Computed values

formula	symmetry	system	functional	static dielectric constant
LiLaOSe	P4/nmm	-	r2SCAN+D3(BJ)	15.8
TiGeO₄	I4̄m2	-3.6% equibiaxial strain in (110), other strain components zero	DFT (PBEsol)	15.5